First-principles data

formula & case & theory & remark & ¹⁷O QCC (C_Q) [MHz] & quadrupolar asymmetry parameter η$_{Q}$ \\
\hline
amorphous InGaZnO4 (cooled at 3 K/ps) & O atom (of a hydroxyl; neighbours Ga at 1.87 Å (which has 4 O), Zn at 2.01 Å (4 O); H at 0.969 Å; 0.97 Å from the defect) at interstitial H (charge -1; as a hydroxyl; nearest metals Ga at 2.4 Å, Zn at 2.5 Å, Zn at 2.9 Å, Zn at 2.9 Å and Ga at 3.1 Å) & LAK on r2SCAN geometries & such values missed their lab check; a learned potential made the glass; metals trap two of the electrons, and in HSE06 such forms are almost never as stable as charge +1 & -7.25 & 0.67 \\